DFT results

formula; symmetry; system; theory; remark; result; observed
orthorhombic Fe2Hf3Si6V; Immm; -; DFT (PBE); -; "lattice parameter a 5.151 Å; lattice constant b 7.879 Å; unit-cell parameter c 17.15 Å"; -
orthorhombic B2NP; Pmm2; -; GFN1-xTB (tight binding); -; volume per atom 12.4 Å3/atom; -
MgSiN2; R-3m; -; DFT (PBE); -; theoretical band gap E_g 4.17 eV; MgSiN2 (Pna21): band gap 5.6 eV (X-ray emission and absorption)
monoclinic ordered Sn0.5Si0.5O2; Pc; [010] axis strained by +3%, remaining dimensions unchanged; r2SCAN meta-GGA; -; CBM effective mass 0.58 mₑ; -
InGa2As3; I-4m2; -1.2% biaxial strain in the (001) plane; PBE+D3(BJ); -; "strain-induced change in total energy 2.223 meV per atom; avg. in-plane stress (+ = tension) -1.166 GPa"; -
orthorhombic Hf2NbO8W; Immm; lattice fixed to that of NbWTi2O8; DFT (PBEsol); -; "mean nearest-neighbor separation 1.962 Å; average distance from the Hf site to its 6 nearest neighbors 2.002 Å"; -
WMo; Cmmm; +2.4% biaxial strain in the (100) plane, other dimensions held; r2SCAN meta-GGA; -; "electronic density of states near the Fermi level (within about 0.2 eV) 0.499 states/eV per atom; mean Fermi speed 7.726 10⁵ m/s; strain-induced change in total energy 36.83 meV per atom; avg. in-plane stress (+ = tension) 14.94 GPa"; -
SnSiGe2O8; C2/m; C2/m order with 67% unlike pairs; r2SCAN meta-GGA; -; "D_calc 6.072 g/cm^3; mean nearest-neighbor separation 1.841 Å"; -
WNbAlC; P-3m1; -; LAK; -; theoretical band gap E_g 0.00 eV; -
orthorhombic Ag3As2Cl2Sb; Fmm2; at a pressure of 3 GPa; RPBE; -; theoretical band gap E_g 0.00 eV; -
trigonal ordered Sn0.75Si0.25; P3m1; -0.75% strain applied along the [0001] axis; DFT (PBE); -; theoretical band gap E_g 0.00 eV; -
rhombohedral C2HfN3Ti4; R3m; biaxially strained by +0.5% in the (0001) plane; DFT (PBEsol); -; "electronic density of states near the Fermi level (within about 0.2 eV) 0.285 states/eV per atom; strain-induced change in total energy 0.876 meV per atom; avg. in-plane stress (+ = tension) 2.917 GPa"; -
monoclinic SSeTe5Zn7; Cm; -; r2SCAN meta-GGA; -; "D_calc 5.453 g/cm^3; mean nearest-neighbor separation 2.519 Å; lattice parameter a 18.25 Å; lattice constant b 4.215 Å; unit-cell parameter c 10.28 Å; conventional unit-cell parameter β 111.7 °"; -
orthorhombic CrMnSi2; Pmn2_1; lattice fixed to that of TiMnSi2; r2SCAN meta-GGA; doubtful; "electronic density of states near the Fermi level (within about 0.2 eV) 0.563 states/eV per atom; spin polarization around the Fermi energy -18.01 %"; -
orthorhombic Cu2KNbSe4; Ama2; biaxially strained by -0.8% in the (001) plane; DFT (PBE); -; "longest Nb bond length in the first coordination shell 2.473 Å; ε_⊥ (normal to the (001) plane) 0.238 %"; -
ordered NiSe0.5Te0.5; -; 2D sheet, -1.2% uniaxial strain along the shortest lattice vector; PET-OMAD-S (machine-learned potential); -; "strain-induced change in total energy 0.315 meV per atom; σ_2D (uniaxial, tensile positive) -0.305 N/m"; -